Calculated properties

Q: What does r²SCAN give for Li3Ni8Tm (space group R3m, #160)?
A: The shear modulus is 64 GPa and the Young's modulus is 164 GPa.

Task: estimate the derived from AFQMC on cohesion (with the RPA's size correction) result for S4SnSr3 (space group Pmmm, #47).
Answer: correlation contribution to the cohesive energy 1.51 eV per atom

Task: estimate the r²SCAN result for C4H4N8 (space group P21/c, #14).
Answer: electronic permittivity by r2SCAN 2.91

Q: What does diffusion Monte Carlo on cohesion (with LDA's fixed nodes, against r²SCAN) give for O8Sr6Zr (space group Fm-3m, #225)?
A: The correction by diffusion Monte Carlo to the cohesive energy is -0.07 eV per atom.

Q: What does r²SCAN give for InTi2Zn2 (space group Cmmm, #65)?
A: The formation energy is -0.24 eV per atom.

Experiment gives Co3(PO4)2 (P21/c) a Néel temperature of 31.5 K (magnetic susceptibility).
Task: estimate the HSE06 fit to orders, Monte Carlo result for farringtonite-type cobalt(II) phosphate (transition: Néel).
Answer: Néel temperature by the fit to orders in HSE06 21 K

Q: What does r²SCAN give for the (211) surface of B2 GaRu (space group Pm-3m, #221)?
A: The surface energy is 2.16 J/m².

Q: What does GGA-PBEsol give for the (121) surface of CaAu2Cd5 (space group Immm)?
A: The surface energy is 0.72 J/m².

Task: estimate the r²SCAN+U result for Ca2Mn3O12Sn2Zn (space group P42/n, #86).
Answer: formation energy -2.20 eV per atom

Q: What does r²SCAN give for NaO5V2 (space group Pmmn, #59)?
A: The bulk modulus is 59 GPa.

Task: estimate the evGW0 from r²SCAN result for AlLa3O6 (space group Cmc21, #36).
Answer: least direct gap by evGW0 7.51 eV

Task: estimate the r²SCAN result for In24Sn5 (space group I-43m, #217).
Answer: computed band gap 0.00 eV